DFT results

Task: estimate the r2SCAN result for Ca2IrCu2 in C2/c.
Answer: bare conduction-electron plasma energy Ep 3.28 eV, minimum principal-axis bare plasma energy ħω_p,min 2.87 eV, ħω of the lowest plasmon 7.76 eV, quasi-static Q_LSPR (−ε1/ε2) at 633 nm 0.04, opaque-surface solar absorptance α_sol 44 % and luminous transmittance of a 10 nm thick film 27 %

Task: estimate the r2SCAN result for Y5Al3 in P63/mcm.
Answer: E_f -0.33 eV atom⁻¹